| formula | symmetry | theory | result |
|---|---|---|---|
| Ag₂Pb₂NpO₆ | C2/m, #12 | r2SCAN+U | closest Np–O contact distance 1.84 Å; closest Ag–O contact distance 2.06 Å; closest Pb–O contact distance 2.33 Å |
| NiSCl | Pmmn, #59 | r2SCAN+rVV10 | closest Ni–S contact distance 2.21 Å; closest Ni–Cl contact distance 2.25 Å |
| Ni₂RuRh | Cm, #8 | r²SCAN | closest Ni–Ru contact distance 2.52 Å; d_NN(Ni–Ni) 2.53 Å; closest Ni–Rh contact distance 2.55 Å |
| Rb₂AgAmBr₆ | C2/m, #12 | r2SCAN+rVV10 | closest Ag–Br contact distance 2.79 Å; closest Am–Br contact distance 2.83 Å; closest Rb–Br contact distance 3.38 Å |
| Ba₃In₂Sn₂ | Immm, #71 | r²SCAN | d_NN(In–In) 2.78 Å; closest In–Sn contact distance 2.90 Å; closest Ba–In contact distance 3.66 Å |
| Mg₂Zn₁₇ | R3̄m, #166 | r²SCAN | d_NN(Zn–Zn) 2.51 Å; closest Mg–Zn contact distance 3.07 Å |
| Ti₅N₃H₂ | R3̄m, #166 | r²SCAN | closest Ti–N contact distance 2.07 Å; closest Ti–H contact distance 2.13 Å |
| FrCmSe₄ | P4/nbm, #125 | r2SCAN+rVV10 | d_NN(Se–Se) 2.40 Å; minimum Cm–Se interatomic distance 3.02 Å; closest Fr–Se contact distance 3.76 Å |
| Sc₃NiAl₃Ge₂ | P6̄2m, #189 | r²SCAN | closest Ni–Al contact distance 2.51 Å; closest Al–Ge contact distance 2.61 Å; closest Sc–Ni contact distance 2.69 Å |
| ZnGaCl4 | P-1 | r2SCAN+rVV10 | closest Ga–Cl contact distance 2.13 Å; d_NN(Zn–Zn) 2.33 Å |
| CsRbTiBr6 | P312 | r2SCAN+rVV10 | closest Ti–Br contact distance 2.52 Å; closest Rb–Br contact distance 3.37 Å; closest Cs–Br contact distance 3.56 Å |
| V3Rh2Ir3 | Immm | r²SCAN | closest V–Rh contact distance 2.59 Å; closest V–Ir contact distance 2.65 Å |
| BaYMg17 | R3m | r²SCAN | d_NN(Mg–Mg) 2.99 Å; closest Y–Mg contact distance 3.50 Å; closest Ba–Mg contact distance 3.70 Å |
| La₃GeBi | Cmcm, #63 | r2SCAN+rVV10 | closest La–Ge contact distance 2.97 Å; closest La–Bi contact distance 3.38 Å |
| C₇H₈IN | P2₁2₁2₁, #19 | r2SCAN+rVV10 | closest H–N contact distance 1.01 Å; closest C–H contact distance 1.08 Å; d_NN(C–C) 1.39 Å; closest C–N contact distance 1.39 Å; closest C–I contact distance 2.11 Å |
| MgAg₃ZnAl | Cmcm, #63 | r²SCAN | closest Ag–Zn contact distance 2.73 Å; closest Ag–Al contact distance 2.75 Å; closest Mg–Ag contact distance 2.86 Å |
| C₁₄H₁₈Cl₂N₂PdS₂ | P2₁/c, #14 | r2SCAN+rVV10 | closest N–H contact distance 1.02 Å; closest H–C contact distance 1.08 Å; d_NN(C–C) 1.38 Å; closest C–S contact distance 1.76 Å; closest N–Pd contact distance 2.07 Å; closest Pd–Cl contact distance 2.32 Å |
| LiFe₂I₆ | C2/c, #15 | r2SCAN+U+rVV10 | closest Fe–I contact distance 2.57 Å; closest Li–I contact distance 2.72 Å |
| C12H12N2O6 | P-1 | r2SCAN+rVV10 | closest H–O contact distance 1.03 Å; closest H–N contact distance 1.04 Å; closest C–H contact distance 1.08 Å; closest C–O contact distance 1.22 Å |
| Zr3TaPd12 | P4/mmm | r²SCAN | d_NN(Pd–Pd) 2.78 Å; closest Ta–Pd contact distance 2.78 Å; closest Zr–Pd contact distance 2.82 Å |
| La₃CuIn₃Ge₂ | P6̄2m, #189 | r²SCAN | closest Cu–In contact distance 2.85 Å; closest In–Ge contact distance 2.99 Å; closest La–Cu contact distance 3.07 Å |
| Rb₂PuBr₂Cl₄ | C2/m, #12 | r2SCAN+U | closest Pu–Cl contact distance 2.60 Å; closest Pu–Br contact distance 2.77 Å; closest Rb–Cl contact distance 3.42 Å |
| NiAuBi₃ | C2/m, #12 | r²SCAN | d_NN(Ni–Ni) 2.65 Å; closest Ni–Bi contact distance 2.72 Å; closest Au–Bi contact distance 2.87 Å |
| Ba₃Sc₂O₅I₂ | I4/mmm, #139 | r2SCAN+rVV10 | closest Sc–O contact distance 1.96 Å; closest Ba–O contact distance 2.70 Å; closest Ba–I contact distance 3.45 Å |